First-principles data

Task: estimate the optB88-vdW on rev-vdW-DF2 geometries result for an ordered monolayer of the thiol C11H24OS (R-SH → RS* + ½ H2, R = 11-hydroxyundecyl) on pristine (111) facet of Ag (remark: not checked against measurements; without the metal adatoms that real thiolates bind; a small difference, which magnifies errors).
Answer: differential reaction energy per molecule from 3.97 to 4.63 molecules/nm² (negative = favorable) -2.3 eV and differential reaction energy per molecule from 4.63 to 5.56 molecules/nm² (negative = favorable) -1.9 eV

Task: estimate the r²SCAN+rVV10//rev-vdW-DF2 result for Al(CH3O)(CH3)2 adsorbed on Al-terminated D023-ZrAl3(110) (remark: the same calculation in rev-vdW-DF2 missed its lab check on binding energies; some starts fell apart, so it may be short-lived).
Answer: harmonic Gibbs free energy of adsorption at 10 Pa and 200 °C -0.70 eV, harmonic Gibbs free energy of adsorption at 10 Pa and 300 °C -0.40 eV and harmonic Gibbs free energy of adsorption at 10 Pa and 400 °C -0.11 eV